compound & case & functional & remark & result \\
\hline
amorphous InGaZnO$_{4}$ quenched at 270 K/ps & Zn atom (bonded to 3 O; to 4 O without the defect; 1.65 Å from the defect) at an O vacancy (charge 0; the missing O was bonded to 2 In and 2 Zn; nearest metals Zn at 1.7 Å, In at 1.9 Å, In at 2.1 Å, Zn at 2.6 Å and Zn at 3.2 Å) & HSE06 on r²SCAN geometries & such values missed their lab check; a learned potential made the glass & QCC C_Q for Zn-67 6.2 MHz \\
amorphous indium zinc oxide with an atomic In:Zn ratio of 1:1 & Zn atom (bonded to 4 O; 3.23 Å from the defect) at an O vacancy holding one H (charge -1; as H on metal; the missing O was bonded to 2 In and 1 Zn; nearest metals In at 1.6 Å, In at 1.8 Å, Zn at 2.3 Å, In at 3.2 Å and In at 3.3 Å) & HSE06 on r²SCAN geometries & such values missed their lab check; a learned potential made the glass; the structure isn't a minimum in HSE06; it may ionize in a larger cell; metals trap two of the electrons, and in HSE06 such forms are almost never as stable as charge +1 & QCC C_Q for Zn-67 29.7 MHz \\
amorphous indium gallium zinc oxide with an atomic ratio of In:Ga:Zn = 1:1:2 & Zn atom (bonded to 4 O at 1.88 to 2.14 Å), undefected host, quenched structure no. 2 & LAK on r²SCAN geometries & such values missed their lab check; a learned potential made the glass; the sign means little, as η is near 1 & QCC C_Q for Zn-67 25.4 MHz \\
amorphous indium zinc oxide with an atomic In:Zn ratio of 1:3 & Zn atom (bonded to 4 O; 3.63 Å from the defect) at an O vacancy (charge +2; the missing O was bonded to 2 In and 1 Zn; nearest metals In at 2.3 Å, Zn at 2.3 Å, In at 2.7 Å, Zn at 2.8 Å and Zn at 2.9 Å) & r²SCAN & such values missed their lab check; a learned potential made the glass & QCC C_Q for Zn-67 -17.7 MHz; asymmetry η$_{Q}$ of the quadrupole coupling tensor 0.52 \\